Computed values

formula  case  functional  remark  result
Si(111) terminated with one Cl per outermost Si atom  etch step (*Si)3SiCl + F(g) → Si-F-Si, with the radical bridging the two atoms whose bond has parted (F• breaking the Si-Si back bond), 1.15 nm² cell  RPBE//r²SCAN+rVV10  not checked against measurements; its electronic state is in doubt  reaction energy (from the separated reactants to the product) -1.90 eV
elementary step SiCl<sub>2</sub>F<sub>2</sub>* → SiClF<sub>2</sub>* + Cl* at the Co/Si-terminated (110) surface of CoSi<sub>2</sub>  -  RPBE//rev-vdW-DF2  not checked against measurements  reaction energy (each species adsorbed separately) -0.45 eV